Computed values

Q: What does SevenNet-0+D3(BJ) (machine-learned potential) give for C substituting for N (next to 3 Al and 1 Ga) in GaAlN2 in P3m1 (1 in 18)?
A: The substitution energy is 3.80 eV.

Task: estimate the DFT (PBEsol) result for a nitrogen-for-oxygen substitution (N(O)) (site 2 of 3) in Ta₂O₅ in #12 (1 in 20).
Answer: substitution energy 4.91 eV

Q: What does PBE+D3(BJ) give for a selenium-for-sulfur substitution (Se(S)) (site 3 of 6) in W₂SnS₆ in #156 (1 in 24)?
A: The substitution energy is 0.43 eV.

Q: What does vdW-DF-C09 give for a phosphorus-for-carbon substitution (P(C)) (site 2 of 3) in Ta₃NbC₃ in #160 (1 in 12) (remark: doubtful: it includes the strain energy of another functional's geometry)?
A: The substitution energy is 2.16 eV.